Calculated properties

* trigonal Nb₂N (P3̄1m), calcium impurity atoms dissolved, rich limits set by the pure elements or spontaneous vacancies, ignoring other compounds: RPBE on r2SCAN geometries (remark: the same calculation in r2SCAN missed its lab check) equilibrium activation energy of diffusion by Nb vacancies, from its most stable site (Nb-rich) 5.72 eV, equilibrium activation energy of diffusion by Nb vacancies, from its most stable site (N-rich) 4.50 eV